r2SCAN + spin-orbit coupling gives KMgPO4·H2O (space group Pmn21) a SOC-induced valence-band spin splitting of 4 meV and a spin splitting of the conduction band of 0.00 meV. r2SCAN + spin-orbit coupling gives B<sub>17</sub>H<sub>17</sub>S<sub>2</sub> (space group No. 2) a SOC-induced valence-band spin splitting of 0.00 meV, a spin-splitting parameter α of the valence band of 0.00 eV Å, a spin splitting of the conduction band of 0.00 meV and a coefficient α of the linear-in-k spin splitting in the conduction band of 0.00 eV Å. r2SCAN + spin-orbit coupling gives IrSiS (space group No. 14) a SOC-induced valence-band spin splitting of 0.00 meV, a spin-splitting parameter α of the valence band of 0.00 eV Å, a spin splitting of the conduction band of 0.00 meV and a coefficient α of the linear-in-k spin splitting in the conduction band of 0.00 eV Å. r2SCAN + spin-orbit coupling gives Na<sub>2</sub>Al(OH)<sub>4</sub>Cl (space group No. 129) a SOC-induced valence-band spin splitting of 0.00 meV, a spin-splitting parameter α of the valence band of 0.00 eV Å, a spin splitting of the conduction band of 0.00 meV and a coefficient α of the linear-in-k spin splitting in the conduction band of 0.00 eV Å. r2SCAN + spin-orbit coupling gives Li<sub>2</sub>HfTiPt<sub>2</sub>Ga<sub>2</sub> (space group No. 115) a SOC-induced valence-band spin splitting of 64 meV and a spin splitting of the conduction band of 0.00 meV. r2SCAN + spin-orbit coupling gives LaYTe<sub>3</sub> (space group No. 63) a SOC-induced valence-band spin splitting of 0.00 meV, a spin-splitting parameter α of the valence band of 0.00 eV Å, a spin splitting of the conduction band of 0.00 meV and a coefficient α of the linear-in-k spin splitting in the conduction band of 0.00 eV Å. r2SCAN + spin-orbit coupling gives C<sub>6</sub>H<sub>10</sub>S<sub>2</sub> (space group No. 14) a SOC-induced valence-band spin splitting of 0.00 meV, a spin-splitting parameter α of the valence band of 0.00 eV Å, a spin splitting of the conduction band of 0.00 meV and a coefficient α of the linear-in-k spin splitting in the conduction band of 0.00 eV Å. r2SCAN + spin-orbit coupling predicts that CaYCuS<sub>3</sub> (space group No. 62) has a SOC-induced valence-band spin splitting of 0.00 meV, a spin-splitting parameter α of the valence band of 0.00 eV Å, a spin splitting of the conduction band of 0.00 meV and a coefficient α of the linear-in-k spin splitting in the conduction band of 0.00 eV Å. r2SCAN + spin-orbit coupling predicts that C<sub>16</sub>H<sub>11</sub>FO<sub>4</sub> (space group No. 2) has a SOC-induced valence-band spin splitting of 0.00 meV, a spin-splitting parameter α of the valence band of 0.00 eV Å, a spin splitting of the conduction band of 0.00 meV and a coefficient α of the linear-in-k spin splitting in the conduction band of 0.00 eV Å. r2SCAN + spin-orbit coupling gives Sr<sub>3</sub>CrN<sub>4</sub> (space group No. 62) a SOC-induced valence-band spin splitting of 0.00 meV, a spin-splitting parameter α of the valence band of 0.00 eV Å, a spin splitting of the conduction band of 0.00 meV and a coefficient α of the linear-in-k spin splitting in the conduction band of 0.00 eV Å. r2SCAN + spin-orbit coupling gives NaLiGa<sub>2</sub>Si<sub>4</sub>O<sub>12</sub> (space group No. 5) a SOC-induced valence-band spin splitting of 2 meV and a spin splitting of the conduction band of 0.00 meV. r2SCAN + spin-orbit coupling predicts that BaCaGe (space group Pnma) has a SOC-induced valence-band spin splitting of 0.00 meV, a spin-splitting parameter α of the valence band of 0.00 eV Å, a spin splitting of the conduction band of 0.00 meV and a coefficient α of the linear-in-k spin splitting in the conduction band of 0.00 eV Å. r2SCAN + spin-orbit coupling gives CsBiSnI6 (space group P312) a SOC-induced valence-band spin splitting of 87 meV, a spin splitting of the conduction band of 58 meV and a coefficient α of the linear-in-k spin splitting in the conduction band of 0.46 eV Å. r2SCAN + spin-orbit coupling gives Tl3SbS3 (space group R3m) a SOC-induced valence-band spin splitting of 0.00 meV and a spin splitting of the conduction band of 500 meV. r2SCAN + spin-orbit coupling gives ThPa<sub>2</sub>O<sub>7</sub> (space group No. 166) a SOC-induced valence-band spin splitting of 0.00 meV, a spin-splitting parameter α of the valence band of 0.00 eV Å, a spin splitting of the conduction band of 0.00 meV and a coefficient α of the linear-in-k spin splitting in the conduction band of 0.00 eV Å. r2SCAN + spin-orbit coupling gives C<sub>4</sub>H<sub>10</sub>AuO<sub>2</sub>PSe<sub>2</sub> (space group No. 45) a SOC-induced valence-band spin splitting of 1 meV and a spin splitting of the conduction band of 4 meV. r2SCAN + spin-orbit coupling predicts that C<sub>18</sub>H<sub>8</sub>F<sub>6</sub>N<sub>2</sub> (space group No. 14) has a SOC-induced valence-band spin splitting of 0.00 meV, a spin-splitting parameter α of the valence band of 0.00 eV Å, a spin splitting of the conduction band of 0.00 meV and a coefficient α of the linear-in-k spin splitting in the conduction band of 0.00 eV Å. r2SCAN + spin-orbit coupling predicts that PdSe<sub>2</sub>S<sub>4</sub>Cl<sub>2</sub> (space group No. 2) has a SOC-induced valence-band spin splitting of 0.00 meV, a spin-splitting parameter α of the valence band of 0.00 eV Å, a spin splitting of the conduction band of 0.00 meV and a coefficient α of the linear-in-k spin splitting in the conduction band of 0.00 eV Å. r2SCAN + spin-orbit coupling predicts that K<sub>2</sub>AgAsBr<sub>6</sub> (space group No. 148) has a SOC-induced valence-band spin splitting of 0.00 meV, a spin-splitting parameter α of the valence band of 0.00 eV Å, a spin splitting of the conduction band of 0.00 meV and a coefficient α of the linear-in-k spin splitting in the conduction band of 0.00 eV Å. r2SCAN + spin-orbit coupling predicts that Sr<sub>3</sub>HfGe<sub>2</sub>O<sub>9</sub> (space group No. 164) has a SOC-induced valence-band spin splitting of 0.00 meV, a spin-splitting parameter α of the valence band of 0.00 eV Å, a spin splitting of the conduction band of 0.00 meV and a coefficient α of the linear-in-k spin splitting in the conduction band of 0.00 eV Å. r2SCAN + spin-orbit coupling predicts that C2H4AgN5O5 (space group Cc) has a SOC-induced valence-band spin splitting of 27 meV and a spin splitting of the conduction band of 4 meV. r2SCAN + spin-orbit coupling predicts that RbIn<sub>4</sub>Br<sub>5</sub> (space group No. 87) has a SOC-induced valence-band spin splitting of 0.00 meV, a spin-splitting parameter α of the valence band of 0.00 eV Å, a spin splitting of the conduction band of 0.00 meV and a coefficient α of the linear-in-k spin splitting in the conduction band of 0.00 eV Å. r2SCAN + spin-orbit coupling predicts that Cs<sub>3</sub>SnF<sub>7</sub> (space group No. 127) has a SOC-induced valence-band spin splitting of 0.00 meV, a spin-splitting parameter α of the valence band of 0.00 eV Å, a spin splitting of the conduction band of 0.00 meV and a coefficient α of the linear-in-k spin splitting in the conduction band of 0.00 eV Å. r2SCAN + spin-orbit coupling predicts that CsRbI<sub>2</sub> (space group No. 123) has a SOC-induced valence-band spin splitting of 0.00 meV, a spin-splitting parameter α of the valence band of 0.00 eV Å, a spin splitting of the conduction band of 0.00 meV and a coefficient α of the linear-in-k spin splitting in the conduction band of 0.00 eV Å. r2SCAN + spin-orbit coupling gives As2Te2S (space group P-1) a SOC-induced valence-band spin splitting of 0.00 meV, a spin-splitting parameter α of the valence band of 0.00 eV Å, a spin splitting of the conduction band of 0.00 meV and a coefficient α of the linear-in-k spin splitting in the conduction band of 0.00 eV Å. r2SCAN + spin-orbit coupling predicts that AlPSe<sub>2</sub>S<sub>2</sub> (space group No. 16) has a SOC-induced valence-band spin splitting of 0.00 meV and a spin splitting of the conduction band of 0.00 meV. r2SCAN + spin-orbit coupling gives InGeSe<sub>3</sub> (space group No. 162) a SOC-induced valence-band spin splitting of 0.00 meV, a spin-splitting parameter α of the valence band of 0.00 eV Å, a spin splitting of the conduction band of 0.00 meV and a coefficient α of the linear-in-k spin splitting in the conduction band of 0.00 eV Å. r2SCAN + spin-orbit coupling predicts that LiIn<sub>2</sub>GaF<sub>6</sub> (space group No. 225) has a SOC-induced valence-band spin splitting of 0.00 meV, a spin-splitting parameter α of the valence band of 0.00 eV Å, a spin splitting of the conduction band of 0.00 meV and a coefficient α of the linear-in-k spin splitting in the conduction band of 0.00 eV Å. r2SCAN + spin-orbit coupling predicts that Na<sub>2</sub>Pb(BO<sub>3</sub>)<sub>2</sub> (space group No. 148) has a SOC-induced valence-band spin splitting of 0.00 meV, a spin-splitting parameter α of the valence band of 0.00 eV Å, a spin splitting of the conduction band of 0.00 meV and a coefficient α of the linear-in-k spin splitting in the conduction band of 0.00 eV Å. r2SCAN + spin-orbit coupling predicts that MgVAsO<sub>6</sub> (space group No. 163) has a SOC-induced valence-band spin splitting of 0.00 meV, a spin-splitting parameter α of the valence band of 0.00 eV Å, a spin splitting of the conduction band of 0.00 meV and a coefficient α of the linear-in-k spin splitting in the conduction band of 0.00 eV Å. r2SCAN + spin-orbit coupling predicts that C10H16FeN6O2 (space group Cc) has a SOC-induced valence-band spin splitting of 0.00 meV and a spin splitting of the conduction band of 0.00 meV. r2SCAN + spin-orbit coupling predicts that Ba<sub>2</sub>Mg<sub>2</sub>B<sub>2</sub>TeO<sub>10</sub> (space group No. 64) has a SOC-induced valence-band spin splitting of 0.00 meV, a spin-splitting parameter α of the valence band of 0.00 eV Å, a spin splitting of the conduction band of 0.00 meV and a coefficient α of the linear-in-k spin splitting in the conduction band of 0.00 eV Å.